At the r2SCAN+U shifted to the HSE06 gap level, NiP4O11 in P21/c shows a direct absorption edge (α = 1 μm⁻¹) of 6.90 eV, a calculated onset energy in excess of the band gap E_g of 0.87 eV, a direct absorption edge (α = 10 μm⁻¹) of 8.10 eV, a 589 nm absorption coefficient due to k-conserving transitions of 0.00 per μm and an ideal solar cell efficiency η (thickness L = 0.5 μm, direct absorption) of 0.0 %. At the r2SCAN+rVV10 shifted to the HSE06 gap level, Cs2MgSe2 in Ibam shows a direct absorption edge (α = 1 μm⁻¹) of 3.77 eV, a calculated onset energy in excess of the band gap E_g of 0.45 eV, a direct absorption edge (α = 10 μm⁻¹) of 4.36 eV, a 589 nm absorption coefficient due to k-conserving transitions of 0.00 per μm and an ideal solar cell efficiency η (thickness L = 0.5 μm, direct absorption) of 0.3 %. At the r2SCAN+rVV10 shifted to the HSE06 gap level, CaCd2Cl6 in R3 shows a direct absorption edge (α = 1 μm⁻¹) of 5.28 eV, a calculated onset energy in excess of the band gap E_g of 0.26 eV, a direct absorption edge (α = 10 μm⁻¹) of 5.71 eV, a 589 nm absorption coefficient due to k-conserving transitions of 0.00 per μm and an ideal solar cell efficiency η (thickness L = 0.5 μm, direct absorption) of 0.0 %. According to r2SCAN+rVV10 shifted to the HSE06 gap, Rb2MgTe2 in Ibam has a direct absorption edge (α = 1 μm⁻¹) of 3.40 eV, a calculated onset energy in excess of the band gap E_g of 0.29 eV, a direct absorption edge (α = 10 μm⁻¹) of 4.04 eV, a 589 nm absorption coefficient due to k-conserving transitions of 0.00 per μm and an ideal solar cell efficiency η (thickness L = 0.5 μm, direct absorption) of 1.6 %. At the r2SCAN shifted to the HSE06 gap level, MgVTeO6 in P-31c shows a direct absorption edge (α = 1 μm⁻¹) of 2.90 eV, a calculated onset energy in excess of the band gap E_g of 0.19 eV, a direct absorption edge (α = 10 μm⁻¹) of 2.94 eV, a 589 nm absorption coefficient due to k-conserving transitions of 0.00 per μm and an ideal solar cell efficiency η (thickness L = 0.5 μm, direct absorption) of 4.8 %. At the r2SCAN shifted to the HSE06 gap level, CsSc(HPO4)2 in P21/c shows a direct absorption edge (α = 1 μm⁻¹) of 7.19 eV, a calculated onset energy in excess of the band gap E_g of 0.06 eV, a direct absorption edge (α = 10 μm⁻¹) of 7.30 eV, a 589 nm absorption coefficient due to k-conserving transitions of 0.00 per μm and an ideal solar cell efficiency η (thickness L = 0.5 μm, direct absorption) of 0.0 %. According to r2SCAN shifted to the HSE06 gap, SrB2S4 in Cccm has a direct absorption edge (α = 1 μm⁻¹) of 4.62 eV, a calculated onset energy in excess of the band gap E_g of 1.16 eV, a direct absorption edge (α = 10 μm⁻¹) of 4.92 eV, a 589 nm absorption coefficient due to k-conserving transitions of 0.00 per μm and an ideal solar cell efficiency η (thickness L = 0.5 μm, direct absorption) of 0.0 %. According to r2SCAN shifted to the HSE06 gap, Mg2ZnMoN4 in I-42m has a direct absorption edge (α = 1 μm⁻¹) of 3.50 eV, a calculated onset energy in excess of the band gap E_g of 0.75 eV, a direct absorption edge (α = 10 μm⁻¹) of 3.94 eV, a 589 nm absorption coefficient due to k-conserving transitions of 0.00 per μm and an ideal solar cell efficiency η (thickness L = 0.5 μm, direct absorption) of 1.4 %. At the r2SCAN+U shifted to the HSE06 gap level, LaCr2CmO6 in Pmc21 shows a direct absorption edge (α = 1 μm⁻¹) of 4.61 eV, a calculated onset energy in excess of the band gap E_g of 0.26 eV, a direct absorption edge (α = 10 μm⁻¹) of 5.16 eV, a 589 nm absorption coefficient due to k-conserving transitions of 0.00 per μm and an ideal solar cell efficiency η (thickness L = 0.5 μm, direct absorption) of 0.0 %. At the r2SCAN+U shifted to the HSE06 gap level, inverse spinel NFO in Imma shows a direct absorption edge (α = 1 μm⁻¹) of 3.15 eV, a calculated onset energy in excess of the band gap E_g of 0.56 eV, a direct absorption edge (α = 10 μm⁻¹) of 3.54 eV, a 589 nm absorption coefficient due to k-conserving transitions of 0.00 per μm and an ideal solar cell efficiency η (thickness L = 0.5 μm, direct absorption) of 2.5 %. According to r2SCAN+rVV10 shifted to the HSE06 gap, C10H18FNO3 in P21 has a direct absorption edge (α = 1 μm⁻¹) of 6.64 eV, a calculated onset energy in excess of the band gap E_g of 0.10 eV, a direct absorption edge (α = 10 μm⁻¹) of 6.87 eV, a 589 nm absorption coefficient due to k-conserving transitions of 0.00 per μm and an ideal solar cell efficiency η (thickness L = 0.5 μm, direct absorption) of 0.0 %. At the r2SCAN+rVV10 shifted to the HSE06 gap level, Cs5GaBr6 in C2/m shows a direct absorption edge (α = 1 μm⁻¹) of 4.91 eV, a calculated onset energy in excess of the band gap E_g of 0.01 eV, a direct absorption edge (α = 10 μm⁻¹) of 4.99 eV, a 589 nm absorption coefficient due to k-conserving transitions of 0.00 per μm and an ideal solar cell efficiency η (thickness L = 0.5 μm, direct absorption) of 0.0 %. According to r2SCAN+rVV10 shifted to the HSE06 gap, C10H18O6Zn in P21/c has a direct absorption edge (α = 1 μm⁻¹) of 4.30 eV, a calculated onset energy in excess of the band gap E_g of 0.12 eV, a direct absorption edge (α = 10 μm⁻¹) of 4.53 eV, a 589 nm absorption coefficient due to k-conserving transitions of 0.00 per μm and an ideal solar cell efficiency η (thickness L = 0.5 μm, direct absorption) of 0.0 %. According to r2SCAN shifted to the HSE06 gap, Li3In2(PO4)3 in R-3 has a direct absorption edge (α = 1 μm⁻¹) of 6.75 eV, a calculated onset energy in excess of the band gap E_g of 0.82 eV, a direct absorption edge (α = 10 μm⁻¹) of 7.29 eV, a 589 nm absorption coefficient due to k-conserving transitions of 0.00 per μm and an ideal solar cell efficiency η (thickness L = 0.5 μm, direct absorption) of 0.0 %. According to r2SCAN+rVV10 shifted to the HSE06 gap, Ca3EuBr8 in R-3m has a direct absorption edge (α = 1 μm⁻¹) of 3.12 eV, a calculated onset energy in excess of the band gap E_g of 0.08 eV, a direct absorption edge (α = 10 μm⁻¹) of 7.72 eV, a 589 nm absorption coefficient due to k-conserving transitions of 0.00 per μm and an ideal solar cell efficiency η (thickness L = 0.5 μm, direct absorption) of 3.1 %. According to r2SCAN+U shifted to the HSE06 gap, BaTb2NiO5 in Immm (remark: 4f levels left out) has a direct absorption edge (α = 1 μm⁻¹) of 4.55 eV, a calculated onset energy in excess of the band gap E_g of 0.94 eV, a direct absorption edge (α = 10 μm⁻¹) of 5.05 eV, a 589 nm absorption coefficient due to k-conserving transitions of 0.00 per μm and an ideal solar cell efficiency η (thickness L = 0.5 μm, direct absorption) of 0.0 %. According to r2SCAN+U+rVV10 shifted to the HSE06 gap, Tl2MnBr2Cl2 in C2/m has a direct absorption edge (α = 1 μm⁻¹) of 4.12 eV, a calculated onset energy in excess of the band gap E_g of 0.47 eV, a direct absorption edge (α = 10 μm⁻¹) of 4.55 eV, a 589 nm absorption coefficient due to k-conserving transitions of 0.00 per μm and an ideal solar cell efficiency η (thickness L = 0.5 μm, direct absorption) of 0.0 %. According to r2SCAN+rVV10 shifted to the HSE06 gap, C13H17NO3 in Cc has a direct absorption edge (α = 1 μm⁻¹) of 5.21 eV, a calculated onset energy in excess of the band gap E_g of 0.04 eV, a direct absorption edge (α = 10 μm⁻¹) of 5.66 eV, a 589 nm absorption coefficient due to k-conserving transitions of 0.00 per μm and an ideal solar cell efficiency η (thickness L = 0.5 μm, direct absorption) of 0.0 %. According to r2SCAN+rVV10 shifted to the HSE06 gap, SrCa2I6 in C2/m has a direct absorption edge (α = 1 μm⁻¹) of 5.26 eV, a calculated onset energy in excess of the band gap E_g of 0.75 eV, a direct absorption edge (α = 10 μm⁻¹) of 5.44 eV, a 589 nm absorption coefficient due to k-conserving transitions of 0.00 per μm and an ideal solar cell efficiency η (thickness L = 0.5 μm, direct absorption) of 0.0 %. At the r2SCAN shifted to the HSE06 gap level, Na3Ca2RuO6 in C2/m shows a direct absorption edge (α = 1 μm⁻¹) of 3.19 eV, a calculated onset energy in excess of the band gap E_g of 0.15 eV, a direct absorption edge (α = 10 μm⁻¹) of 3.27 eV, a 589 nm absorption coefficient due to k-conserving transitions of 0.00 per μm and an ideal solar cell efficiency η (thickness L = 0.5 μm, direct absorption) of 1.9 %. At the r2SCAN+rVV10 shifted to the HSE06 gap level, C5H3N3 in P212121 shows a direct absorption edge (α = 1 μm⁻¹) of 4.79 eV, a calculated onset energy in excess of the band gap E_g of 0.06 eV, a direct absorption edge (α = 10 μm⁻¹) of 4.97 eV, a 589 nm absorption coefficient due to k-conserving transitions of 0.00 per μm and an ideal solar cell efficiency η (thickness L = 0.5 μm, direct absorption) of 0.0 %. According to r2SCAN shifted to the HSE06 gap, Ba6Bi2Al12O27 in R3 has a direct absorption edge (α = 1 μm⁻¹) of 5.15 eV, a calculated onset energy in excess of the band gap E_g of 0.43 eV, a direct absorption edge (α = 10 μm⁻¹) of 5.31 eV, a 589 nm absorption coefficient due to k-conserving transitions of 0.00 per μm and an ideal solar cell efficiency η (thickness L = 0.5 μm, direct absorption) of 0.0 %. According to r2SCAN+rVV10 shifted to the HSE06 gap, Cs3BaCd2Cl9 in P-3m1 has a direct absorption edge (α = 1 μm⁻¹) of 5.07 eV, a calculated onset energy in excess of the band gap E_g of 0.44 eV, a direct absorption edge (α = 10 μm⁻¹) of 5.68 eV, a 589 nm absorption coefficient due to k-conserving transitions of 0.00 per μm and an ideal solar cell efficiency η (thickness L = 0.5 μm, direct absorption) of 0.0 %. According to r2SCAN+rVV10 shifted to the HSE06 gap, C8H14O12Sr2 in P21/c has a direct absorption edge (α = 1 μm⁻¹) of 6.76 eV, a calculated onset energy in excess of the band gap E_g of 0.17 eV, a direct absorption edge (α = 10 μm⁻¹) of 7.45 eV, a 589 nm absorption coefficient due to k-conserving transitions of 0.00 per μm and an ideal solar cell efficiency η (thickness L = 0.5 μm, direct absorption) of 0.0 %.